Calculated properties

## gas-phase reaction Pt(EtCp)Me3 → PtMe3 + EtCp
PBE0-D3(BJ) results
shortest Pt-C bond length to the leaving ligand in the reactant: 2.303 angstrom
longest platinum-carbon distance to the departing ligand in the reactant: 2.328 angstrom
Wiberg-Mayer bond order to the leaving group (total): 0.84
q_Bader(LG), reactant (LG = leaving group): -0.16 e
electronic dissociation energy to frozen fragments: 462 kJ/mol

## an isolated pair of neutral H and Ti atoms, lowest electronic state found, relative to the separate atoms
scalar-relativistic r2SCAN results
remark: not checked against measurements
V(r = 0.25 Å): 372.6 eV
V(r = 0.3 Å): 256.3 eV

## reaction AlH2(Me-amd)* → AlH(Me-amd)* + H* on Al-terminated θ-CuAl2(001), Me-amd: N,N'-dimethylacetamidinate
optB88-vdW//rev-vdW-DF2 results
remark: the same calculation in rev-vdW-DF2 missed its lab check
E_TS − E_IS, with the adsorbed reactant as initial state: 0.66 eV
apparent activation barrier, referenced to the gas-phase reactant: -1.52 eV

## vacuum-separated Hf0.5Zr0.5O2 (010) slab containing 6 cation layers and constructed from the monoclinic structure (space group P21/c), Hf and Zr ordered in alternating planes, 1 × (O → NH) per face per 27 Å² surface cell
PBEsol on r2SCAN+rVV10 geometries results
remark: not checked against measurements; sensitive to the arrangement of H
abs. face-to-face vacuum-level offset: 0.01 eV

## the reaction HI* → H* + I* on Si-terminated TiSi(210) (axes b < c < a)
rev-vdW-DF2 results
remark: this method missed its lab check; the saddle is mainly another motion than the bond's breaking
E_TS − E_IS, with the adsorbed reactant as initial state: 0.14 eV
apparent activation barrier, referenced to the gas-phase reactant: -0.53 eV

## wurtzite ZnO (P63mc), P on O's site, charge 0, spin 1/2, about C1 symmetry, nucleus: O with 4 Zn at 1.97 to 1.99 Å, 3.29 Å from the atom with the most spin
r2SCAN on HSE06 geometries results
remark: in a test radical the isotropic part was over 25% off the all-electron value
a_iso(¹⁷O): -15.1 MHz
axial component of the ¹⁷O hyperfine tensor, (A∥ − A_iso)/2: -6.85 MHz

## OH-covered wurtzite CoO(0001) (5.7 bridging OH/nm²) as a model for the native oxide on Co, reaction [C2H3O2]* + Ru(EtCp)2 → EtCp* + [C2H3O2]Ru(EtCp)* (Ru(EtCp)2 = bis(ethylcyclopentadienyl)ruthenium) at a full inhibitor layer of acetic acid (bound by AcOH + OH* → C2H3O2* + H2O; 5.7 per nm²), less one molecule per cell,, supercell area of 1.40 nm²
optB88-vdW//r2SCAN+rVV10 results
remark: not checked against measurements; from a constrained structure, not a true saddle; this method nearly closes the oxide's gap
E_TS − E(separated reactants): 3.64 eV
activation barrier from the adsorbed state: 4.64 eV

## polar orthorhombic ZrO2 (space group 29) with a cation-site Ge fraction of 6.25%, (001) film, ε_xx = ε_yy = 0%, single SQS cell (Zr30Ge2O64)
r2SCAN results
remark: not checked against measurements
a-axis length: 5.318 angstrom
unit-cell edge b: 5.053 angstrom
cell length c: 5.082 angstrom